Simulation summary

crystal & space group & case & functional & remark & result & expt. \\
\hline
hexagonal AgNiO$_2$ & P6$_3$/mmc & neutral V$_\text{O}$ defect, 32-atom cell, from the pure elements & r²SCAN & doubtful: the cells may differ in a second way, such as a distortion that only some of them made, so their differences needn't come from the stated change & defect formation enthalpy ΔH$_f$ 2.10 eV & - \\
tetragonal Hf$_4$NbN$_4$ & I4/m & - & GGA-PBEsol & - & lowest optical phonon frequency at Γ (imaginary shown as negative) 127.8 cm-1 & - \\
tetragonal BaZrO$_3$ & I4/mcm & - & vdW-DF3-opt1 & - & calculated widest DOS gap near the Fermi level E$_F$ 3.170 eV; calculated HOMO-LUMO gap 3.170 eV & BaZrO3 (cubic perovskite, Pm-3m): band gap 5.3 eV \\
monoclinic KMnF$_2$Cl$_2$ & C2/m & neutral V$_\text{F}$ defect, 24-atom cell & r²SCAN & not the ground state & mean radial displacement of the defect's first coordination shell (positive outward) 0.338 Å; maximum host-atom displacement 0.475 Å & - \\
tetragonal Sr$_4$Sb$_2$N(100) surface & I4/mmm & 10.0 Å film & r²SCAN & - & average distance from each atom to its closest neighbor 2.833 Å; slab thickness between the outermost nuclei 7.999 Å; separation of the closest pair of atoms 2.535 Å & - \\
orthorhombic BaSc$_2$Te$_4$ & Cmcm & Pb$_\text{Sc}$ defect, 1 in 8 & r²SCAN & - & calculated widest DOS gap near the Fermi level E$_F$ 0.604 eV; calculated HOMO-LUMO gap 0.000 eV & - \\
monoclinic ordered Hg$_{0.4}$Zn$_{0.6}$Se$_{0.1}$S$_{0.1}$Te$_{0.8}$ & Cm & - & PET-MAD-S 1.6 (machine-learned potential) & - & aggregate shear-wave velocity V$_S$ 1.698 km s⁻¹; Debye temperature from elastic wave velocities 182.9 K & - \\
Y$_3$RhGa$_3$Sn$_2$ & - & (10$\bar{1}$0) slab, about 12 Å thick (on the ordered crystal's own axes), with Ge for the outermost Sn & optB86b-vdW & - & electronic DOS in a window of about ±0.2 eV centered on the Fermi energy 0.377 states/eV per atom & - \\
orthorhombic GaAl$_6$P$_3$As$_4$ & Imm2 & neutral Ga$_\text{As}$ defect (site 4 of 4), 28-atom cell & HSE & doubtful: a hybrid seldom loses a moment, so this one has probably kept a false state from its start & calculated widest DOS gap near the Fermi level E$_F$ 0.629 eV; calculated HOMO-LUMO gap 0.000 eV; total spin moment per cell 0.000 μ_B; largest on-site spin moment 0.000 μ_B & - \\
CaPd4Au8 & C2/m & neutral Au interstitial, 26-atom cell & mBEEF & - & electronic DOS in a window of about ±0.4 eV centered on the Fermi energy 0.374 states/eV per atom & - \\
orthorhombic Ga$_2$AlP$_2$Sb(010) surface & Imm2 & 12.0 Å film & GGA-PBEsol & - & surface energy σ 0.83 J m-2 & - \\
M-type GdTaO$_4$ & C2/c & Ir$_\text{Ta}$ defect, 1 in 4 & GGA-PBEsol & - & largest on-site spin moment 6.882 μ_B & - \\